## (100)-oriented ThAu$_2$Si$_2$ surface (No. 139), 6.5 Å thin film
HSE06 results
mean density of states in a window of roughly ±0.2 eV centred on E$_F$: 0.397 states/eV per atom

## (101)-oriented HfTi$_2$Si$_2$ surface (No. 127), 9.0 Å thin film
r2SCAN+SOC results
mean density of states in a window of roughly ±0.2 eV centred on E$_F$: 0.808 states/eV per atom

## Sr2IrAuIn4 (Amm2)
r2SCAN+SOC results
mean density of states in a window of roughly ±0.2 eV centred on E$_F$: 0.474 states/eV per atom

## (101)-oriented Y$_5$RhPd$_4$ surface (No. 123), 6.8 Å thin film
r2SCAN+rVV10 results
mean density of states in a window of roughly ±0.2 eV centred on E$_F$: 0.627 states/eV per atom

## yttrium manganese boride (YMn2B2) (I4/mmm, no. 139), (100) surface plane, 5.1 Å thick
PBEsol results
mean density of states in a window of roughly ±0.2 eV centred on E$_F$: 0.873 states/eV per atom
spin polarization near the Fermi level: -17.72 %
maximum local spin moment: 2.580 μB

## (010)-oriented TiSi surface (No. 65), 6.2 Å thin film
PBEsol results
mean density of states in a window of roughly ±0.2 eV centred on E$_F$: 0.780 states/eV per atom

## (110)-oriented V$_3$Ag$_2$ surface (No. 139), 8.5 Å thin film
BLYP results
mean density of states in a window of roughly ±0.2 eV centred on E$_F$: 0.831 states/eV per atom

## V$_2$MnPd$_8$, (100)-oriented film, ~13 Å thick, indexed on the ordered crystal's axes, outermost Pd replaced by Au
r²SCAN results
mean density of states in a window of roughly ±0.2 eV centred on E$_F$: 0.676 states/eV per atom
spin polarization near the Fermi level: 38.66 %
maximum local spin moment: 4.318 μB

## PdAu4Ag3 (I4/mmm), (100) surface, 8.1 Å film
HSE06 results
mean density of states in a window of roughly ±0.2 eV centred on E$_F$: 0.221 states/eV per atom

## (110)-oriented MoCo$_2$Al surface (No. 225), 6.2 Å thin film
HSE06 results
mean density of states in a window of roughly ±0.2 eV centred on E$_F$: 0.474 states/eV per atom
spin polarization near the Fermi level: -7.04 %
maximum local spin moment: 1.805 μB

## Zr2PtSi2 (Immm)
HSE12 results
mean density of states in a window of roughly ±0.2 eV centred on E$_F$: 0.369 states/eV per atom

## Ba5Ca (Amm2)
HSE06 results
mean density of states in a window of roughly ±0.2 eV centred on E$_F$: 1.170 states/eV per atom

## TaWSi, (010)-oriented film, t$_{film}$ ≈ 9 Å, surface ∥ parent {100}_tet
PBEsol results
mean density of states in a window of roughly ±0.2 eV centred on E$_F$: 0.887 states/eV per atom

## Sr4Ca3Au2 (C2/m), (010) surface, 6.2 Å film
HSE06 results
mean density of states in a window of roughly ±0.2 eV centred on E$_F$: 0.817 states/eV per atom

## Ni$_4$Al (No. 87)
LDA results
mean density of states in a window of roughly ±0.2 eV centred on E$_F$: 1.357 states/eV per atom

## Ca$_2$AgIn, (100)-oriented film, t$_{film}$ ≈ 10 Å, surface ∥ parent {110}_cubic, outermost Ca → La
AM05 results
remark: doubtful
mean density of states in a window of roughly ±0.2 eV centred on E$_F$: 0.741 states/eV per atom

## (11$\bar{2}$0)-oriented Co$_2$PtTe$_6$ surface (No. 162), 13.4 Å thin film
BEEF-vdW results
mean density of states in a window of roughly ±0.2 eV centred on E$_F$: 0.698 states/eV per atom

## (111)-oriented RhNi$_3$ surface (No. 221), 6.2 Å thin film
HSEsol results
mean density of states in a window of roughly ±0.2 eV centred on E$_F$: 0.258 states/eV per atom
spin polarization near the Fermi level: -19.88 %
maximum local spin moment: 1.133 μB

## (11$\bar{2}$0)-oriented CoNi surface (No. 187), 7.3 Å thin film
LDA results
mean density of states in a window of roughly ±0.2 eV centred on E$_F$: 1.467 states/eV per atom
spin polarization near the Fermi level: -79.61 %
maximum local spin moment: 1.889 μB

## CaYPd4Al2 (P-6m2), (11-20) surface, 10.8 Å film
mBEEF results
mean density of states in a window of roughly ±0.2 eV centred on E$_F$: 0.508 states/eV per atom

## Ti2Bi (I4/mmm), (100) surface, 8.1 Å film
HISS results
mean density of states in a window of roughly ±0.2 eV centred on E$_F$: 0.831 states/eV per atom

## ZrNbRuC (P-6m2), (11-20) surface, 6.2 Å film
EV93 results
mean density of states in a window of roughly ±0.2 eV centred on E$_F$: 0.599 states/eV per atom

## WReSSe3 (Pmn21), sheet, 2 layers
HSE06+D3(BJ) results
remark: doubtful: the cells may differ in a second way, such as a distortion that only some of them made, so their differences needn't come from the stated change
mean density of states in a window of roughly ±0.2 eV centred on E$_F$: 0.369 states/eV per atom

## (001)-oriented NaReF$_6$ surface (No. 225), 8.4 Å thin film
r²SCAN results
remark: doubtful: the run may have ended in a false, metastable or unconverged electronic or spin state
mean density of states in a window of roughly ±0.2 eV centred on E$_F$: 0.719 states/eV per atom